Computed values

Ba2CaGa2N4 [Pnna] by r2SCAN+rVV10 -> formation energy -0.80 eV/atom
rhombohedral Hf5Hg4N4 [R-3m, #166] by r²SCAN -> formation energy -1.15 eV/atom
monoclinic Ta5ZrC6 [C2/m, #12] by r²SCAN -> formation energy -0.76 eV/atom
C36 TaZn2 [P63/mmc] by r²SCAN -> formation energy -0.16 eV/atom
trigonal Ga2NiSe4 [P-3m1, #164] by r²SCAN -> formation energy -0.62 eV/atom
monoclinic La5CsGe2Te4 [P21/m, #11] by r²SCAN -> formation energy -1.57 eV/atom
cubic CuIr7 [Fm-3m, #225] by r²SCAN -> formation energy 0.08 eV/atom
orthorhombic SnPt5CsTe2 [Cmmm, #65] by r²SCAN -> formation energy -0.49 eV/atom
monoclinic Rh3LiO6 [Cm, #8] by r²SCAN -> formation energy -1.15 eV/atom
rhombohedral CrLiF6 [R-3, #148] by r2SCAN+U -> formation energy -2.56 eV/atom
monoclinic Bi3Ti10O5 [C2/m, #12] by r²SCAN -> formation energy -1.57 eV/atom
Mg2Sc2Te5 [P63/mmc] by r2SCAN+rVV10 -> formation energy -1.22 eV/atom
hexagonal Hf3CsN4 [P-6m2, #187] by r²SCAN -> formation energy -1.52 eV/atom
tetragonal Sn2ZnAgAs4 [I-4, #82] by r²SCAN -> formation energy -0.08 eV/atom
La3BiO3 [P42/mnm] by r2SCAN+rVV10 -> formation energy -3.06 eV/atom
CsTh2P3 [P-3m1] by r2SCAN+rVV10 -> formation energy -1.34 eV/atom